Simulation summary

Calculations on La4B4Br5 (C2/m, No. 12) with r2SCAN+rVV10 yield a La 5d PDOS per atom integrated over occupied states of 1.8, a mean energy of the filled lanthanum 5d states measured from the Fermi level of -3.66 eV, a La 4f PDOS per atom integrated over occupied states of 0.2, a mean energy of the filled lanthanum 4f states measured from the Fermi level of -2.91 eV, a B 2p PDOS per atom integrated over occupied states of 2.4 and a mean energy of the filled boron 2p states measured from the Fermi level of -3.78 eV. Calculations on CaNiRuGa2 (I-4m2, No. 119) with r2SCAN meta-GGA yield a Ga 4p PDOS per atom integrated over occupied states of 2.5 and a mean energy of the filled gallium 4p states measured from the Fermi level of -2.70 eV. Calculations on ScPd9Sb2 (P4/mmm, No. 123) with r2SCAN meta-GGA yield a Sc 3d PDOS per atom integrated over occupied states of 1.7, a mean energy of the filled scandium 3d states measured from the Fermi level of -2.86 eV, a Pd 4d PDOS per atom integrated over occupied states of 9.4, a mean energy of the filled palladium 4d states measured from the Fermi level of -3.09 eV, a Sb 5s PDOS per atom integrated over occupied states of 1.6 and a mean energy of the filled antimony 5s states measured from the Fermi level of -10.10 eV. Calculations on BaPd2Sb2 (I4/mmm, No. 139) with r2SCAN+rVV10 yield a Sb 5p PDOS per atom integrated over occupied states of 3.7 and a mean energy of the filled antimony 5p states measured from the Fermi level of -3.24 eV. Calculations on K6CdTe4 (P6_3mc, No. 186) with r2SCAN+rVV10 yield a K 3p PDOS per atom integrated over occupied states of 6.0, a K 3p-band center vs. VBM (occupied states) of -13.83 eV, a Cd 4d PDOS per atom integrated over occupied states of 10, a Cd 4d-band center vs. VBM (occupied states) of -7.84 eV, a Te 5s PDOS per atom integrated over occupied states of 1.8 and a Te 5s-band center vs. VBM (occupied states) of -9.60 eV. With r2SCAN meta-GGA, we obtain for Sc2Mn4Fe3C3 (C2/c) a Sc 3d PDOS per atom integrated over occupied states of 1.9, a mean energy of the filled scandium 3d states measured from the Fermi level of -2.37 eV, a Mn 3d PDOS per atom integrated over occupied states of 5.8, a mean energy of the filled manganese 3d states measured from the Fermi level of -2.48 eV, a Fe 3d PDOS per atom integrated over occupied states of 6.7 and a mean energy of the filled iron 3d states measured from the Fermi level of -2.56 eV. Calculations on C10H9NO3S (P-1) with r2SCAN+rVV10 yield a C 2p PDOS per atom integrated over occupied states of 2.8, a C 2p-band center vs. VBM (occupied states) of -4.19 eV, a H 1s PDOS per atom integrated over occupied states of 0.7, a H 1s-band center vs. VBM (occupied states) of -4.92 eV, an O 2p PDOS per atom integrated over occupied states of 4.7 and an O 2p-band center vs. VBM (occupied states) of -3.04 eV. With r2SCAN+rVV10, we obtain for CsCeS2Cl (P2_1/m, No. 11) a Cs 5p PDOS per atom integrated over occupied states of 6.0, a Cs 5p-band center vs. VBM (occupied states) of -6.99 eV, a Ce 5d PDOS per atom integrated over occupied states of 2.1, a Ce 4f PDOS per atom integrated over occupied states of 1.0, a Ce 4f-band center vs. VBM (occupied states) of -0.54 eV and a S 3p PDOS per atom integrated over occupied states of 4.6. Calculations on Nb6ZnSn (Cmmm) with r2SCAN meta-GGA yield a Sn 5p PDOS per atom integrated over occupied states of 3.0 and a mean energy of the filled tin 5p states measured from the Fermi level of -3.35 eV. Calculations on Pd7GaP2 (I4/mmm, No. 139) with r2SCAN meta-GGA yield a Pd 4d PDOS per atom integrated over occupied states of 9.2, a mean energy of the filled palladium 4d states measured from the Fermi level of -3.52 eV, a Ga 4s PDOS per atom integrated over occupied states of 1.2, a mean energy of the filled gallium 4s states measured from the Fermi level of -6.75 eV, a Ga 4p PDOS per atom integrated over occupied states of 2.0 and a mean energy of the filled gallium 4p states measured from the Fermi level of -3.92 eV. Calculations on SrGa2O4 (P21) with r2SCAN meta-GGA yield a Ga 4s PDOS per atom integrated over occupied states of 0.5, a Ga 4s-band center vs. VBM (occupied states) of -4.96 eV, a Ga 4p PDOS per atom integrated over occupied states of 0.8, a Ga 4p-band center vs. VBM (occupied states) of -2.77 eV, an O 2p PDOS per atom integrated over occupied states of 5.1 and an O 2p-band center vs. VBM (occupied states) of -1.56 eV. Calculations on Na3LiPb3O8 (R-3m) with r2SCAN meta-GGA yield a Pb 6s PDOS per atom integrated over occupied states of 1.0, a Pb 6s-band center vs. VBM (occupied states) of -6.73 eV, a Pb 6p PDOS per atom integrated over occupied states of 0.9, a Pb 6p-band center vs. VBM (occupied states) of -3.08 eV, an O 2p PDOS per atom integrated over occupied states of 5.0 and an O 2p-band center vs. VBM (occupied states) of -1.63 eV. With r2SCAN meta-GGA, we obtain for MgPdAgAl (F-43m, No. 216) a Pd 4d PDOS per atom integrated over occupied states of 9.5, a mean energy of the filled palladium 4d states measured from the Fermi level of -3.47 eV, an Ag 4d PDOS per atom integrated over occupied states of 9.8, a mean energy of the filled silver 4d states measured from the Fermi level of -5.87 eV, an Al 3p PDOS per atom integrated over occupied states of 2.8 and a mean energy of the filled aluminum 3p states measured from the Fermi level of -3.29 eV. Calculations on YbV2O6 (C2/m, No. 12) with r2SCAN+U yield an O 2p PDOS per atom integrated over occupied states of 4.8 and a mean energy of the filled oxygen 2p states measured from the Fermi level of -4.69 eV. With r2SCAN meta-GGA, we obtain for Tm6Ni2Sn (Immm) a Sn 5p PDOS per atom integrated over occupied states of 3.1 and a mean energy of the filled tin 5p states measured from the Fermi level of -2.62 eV. With r2SCAN meta-GGA, we obtain for Ti2NbPt9 (P4/mmm) a Ti 3d PDOS per atom integrated over occupied states of 2.7, a mean energy of the filled titanium 3d states measured from the Fermi level of -3.54 eV, a Nb 4d PDOS per atom integrated over occupied states of 4.1, a mean energy of the filled niobium 4d states measured from the Fermi level of -4.24 eV, a Pt 5d PDOS per atom integrated over occupied states of 8.9 and a mean energy of the filled platinum 5d states measured from the Fermi level of -4.35 eV. With r2SCAN meta-GGA, we obtain for La5Mg4Ga (P4/mmm, No. 123) a Ga 4p PDOS per atom integrated over occupied states of 2.0 and a mean energy of the filled gallium 4p states measured from the Fermi level of -1.48 eV. With r2SCAN meta-GGA, we obtain for Ag2TiSiO5 (P4/nmm, No. 129) an Ag 4d PDOS per atom integrated over occupied states of 9.9, an Ag 4d-band center vs. VBM (occupied states) of -1.96 eV, a Ti 3d PDOS per atom integrated over occupied states of 2.0, a Ti 3d-band center vs. VBM (occupied states) of -4.16 eV, a Si 3p PDOS per atom integrated over occupied states of 0.9 and a Si 3p-band center vs. VBM (occupied states) of -5.53 eV. Calculations on TiSnF6 (C2/m, No. 12) with r2SCAN meta-GGA yield a F 2p PDOS per atom integrated over occupied states of 5.5 and a F 2p-band center vs. VBM (occupied states) of -3.99 eV. Calculations on NaZrS2 (R-3m, No. 166) with r2SCAN meta-GGA yield a Zr 4d PDOS per atom integrated over occupied states of 2.9, a S 3p PDOS per atom integrated over occupied states of 4.8 and a mean energy of the filled sulfur 3p states measured from the Fermi level of -4.53 eV. With r2SCAN meta-GGA, we obtain for Pd2InBi (P4/mmm, No. 123) a Pd 4d PDOS per atom integrated over occupied states of 9.4, a mean energy of the filled palladium 4d states measured from the Fermi level of -3.05 eV, an In 5s PDOS per atom integrated over occupied states of 1.1, a mean energy of the filled indium 5s states measured from the Fermi level of -6.61 eV, an In 5p PDOS per atom integrated over occupied states of 2.0 and a mean energy of the filled indium 5p states measured from the Fermi level of -3.91 eV. Calculations on KCaBiCl6 (P-31c, No. 163) with r2SCAN+rVV10 yield a K 3p PDOS per atom integrated over occupied states of 6.0, a K 3p-band center vs. VBM (occupied states) of -11.28 eV, a Bi 6s PDOS per atom integrated over occupied states of 2.0, a Bi 6s-band center vs. VBM (occupied states) of -8.53 eV, a Bi 6p PDOS per atom integrated over occupied states of 1.8 and a Cl 3p PDOS per atom integrated over occupied states of 5.6. Calculations on LaNiZnSn2 (P4/nmm) with r2SCAN meta-GGA yield a La 5d PDOS per atom integrated over occupied states of 2.3, a mean energy of the filled lanthanum 5d states measured from the Fermi level of -2.50 eV, a La 4f PDOS per atom integrated over occupied states of 0.2, a mean energy of the filled lanthanum 4f states measured from the Fermi level of -1.53 eV, a Ni 3d PDOS per atom integrated over occupied states of 8.9 and a mean energy of the filled nickel 3d states measured from the Fermi level of -1.91 eV. With r2SCAN+rVV10, we obtain for TaOF3 (P42/mnm) a Ta 5d PDOS per atom integrated over occupied states of 2.1, a Ta 5d-band center vs. VBM (occupied states) of -3.82 eV, an O 2p PDOS per atom integrated over occupied states of 4.9, an O 2p-band center vs. VBM (occupied states) of -1.31 eV, a F 2p PDOS per atom integrated over occupied states of 5.5 and a F 2p-band center vs. VBM (occupied states) of -3.13 eV. Calculations on ZrTiSbP (P-6m2, No. 187) with r2SCAN meta-GGA yield a Zr 4d PDOS per atom integrated over occupied states of 3.2, a mean energy of the filled zirconium 4d states measured from the Fermi level of -2.70 eV, a Ti 3d PDOS per atom integrated over occupied states of 3.0, a mean energy of the filled titanium 3d states measured from the Fermi level of -2.19 eV, a Sb 5s PDOS per atom integrated over occupied states of 1.6 and a mean energy of the filled antimony 5s states measured from the Fermi level of -9.65 eV. With r2SCAN meta-GGA, we obtain for CrTiVSe4 (Cm, No. 8) a Cr 3d PDOS per atom integrated over occupied states of 4.8, a Cr 3d-band center vs. VBM (occupied states) of -2.92 eV, a Ti 3d PDOS per atom integrated over occupied states of 2.7, a Ti 3d-band center vs. VBM (occupied states) of -2.43 eV, a V 3d PDOS per atom integrated over occupied states of 3.8 and a V 3d-band center vs. VBM (occupied states) of -1.67 eV. Calculations on Hf3MnIr2 (P4/mmm, No. 123) with r2SCAN meta-GGA yield a Hf 5d PDOS per atom integrated over occupied states of 3.0, a mean energy of the filled hafnium 5d states measured from the Fermi level of -3.21 eV, a Mn 3d PDOS per atom integrated over occupied states of 6.0, a mean energy of the filled manganese 3d states measured from the Fermi level of -1.49 eV, an Ir 5d PDOS per atom integrated over occupied states of 7.9 and a mean energy of the filled iridium 5d states measured from the Fermi level of -3.72 eV. Calculations on Gd2PtAl6Si4 (R-3m, No. 166) with r2SCAN meta-GGA yield a Gd 5d PDOS per atom integrated over occupied states of 2.2, a mean energy of the filled gadolinium 5d states measured from the Fermi level of -2.98 eV, a Gd 4f PDOS per atom integrated over occupied states of 7.1, a mean energy of the filled gadolinium 4f states measured from the Fermi level of -5.74 eV, a Pt 5d PDOS per atom integrated over occupied states of 9.0 and a mean energy of the filled platinum 5d states measured from the Fermi level of -4.80 eV. With r2SCAN+rVV10, we obtain for Rb2MgU2Te6 (C2/m, No. 12) a Rb 4p PDOS per atom integrated over occupied states of 6.0, a Rb 4p-band center vs. VBM (occupied states) of -11.65 eV, a U 6d PDOS per atom integrated over occupied states of 2.4, a U 5f PDOS per atom integrated over occupied states of 2.9, a U 5f-band center vs. VBM (occupied states) of -0.77 eV and a Te 5s PDOS per atom integrated over occupied states of 1.7. Calculations on Na2VBr4 (Cmmm) with r2SCAN+U+rVV10 yield a V 3d PDOS per atom integrated over occupied states of 3.6, a V 3d-band center vs. VBM (occupied states) of -0.83 eV, a Br 4p PDOS per atom integrated over occupied states of 5.6 and a Br 4p-band center vs. VBM (occupied states) of -2.92 eV. With r2SCAN meta-GGA, we obtain for Zr3Rh2In3 (P-62m) an In 5p PDOS per atom integrated over occupied states of 2.3 and a mean energy of the filled indium 5p states measured from the Fermi level of -2.82 eV. With r2SCAN meta-GGA, we obtain for PtCu4Zn5 (P4/mmm) a Pt 5d PDOS per atom integrated over occupied states of 9.3, a mean energy of the filled platinum 5d states measured from the Fermi level of -3.70 eV, a Cu 3d PDOS per atom integrated over occupied states of 9.8, a mean energy of the filled copper 3d states measured from the Fermi level of -3.44 eV, a Zn 3d PDOS per atom integrated over occupied states of 10 and a mean energy of the filled zinc 3d states measured from the Fermi level of -7.74 eV.